With r²SCAN, we obtain for a Ga atom (with a share of the trapped electrons; neighbours O at 1.90, 1.91, 1.92 and 2.32 Å; nearest metal Ga at 2.71 Å; 1.67 Å from the defect) at an O vacancy (charge 0; the missing O was bonded to 1 In, 2 Ga and 1 Zn; nearest metals Ga at 1.5 Å, Ga at 1.7 Å, Zn at 2.2 Å, In at 2.4 Å and Ga at 3.5 Å) in amorphous InGaZnO₄ (remark: such values missed their lab check; a learned potential made the glass; the sign means little, as η is near 1) a ⁷¹Ga quadrupole coupling constant (C_Q) of 6.8 MHz and an EFG asymmetry parameter η of 0.78.